hybrid DFT (HSE06) predicts that a S-on-N substitution adjacent to a Hf-on-Al substitution in AlN (charge +1, spin 1/2, about Cs symmetry, nucleus: Al with 4 N at 1.86 to 1.96 Å, 2.83 Å from the atom with the most spin) has a quadrupole coupling constant CQ(²⁷Al) of -5.53 MHz, an asymmetry of the EFG tensor of 0.86, a Voronoi spin population of the atom of 0.018 electrons, a local s-channel spin population (PAW-sphere projection) of 0.002 electrons, a local p-channel spin population (PAW-sphere projection) of -0.001 electrons and an atomic d spin population ρd (PAW sphere) of 0.006 electrons.

PBEsol on HSE06 geometries gives the H interstitial adjacent to a Si-on-Al substitution in θ-Al2O3 (charge +1, spin 1/2, on the Al site with 4 O at a mean 1.77 Å, about C1 symmetry, nucleus: Al with 6 O at 1.86 to 1.99 Å, 4.0 Å from the atom with the most spin) (remark: this charge is never the stable one) a quadrupole coupling constant CQ(²⁷Al) of 3.49 MHz and a Voronoi spin population of the atom of 0.007 electrons.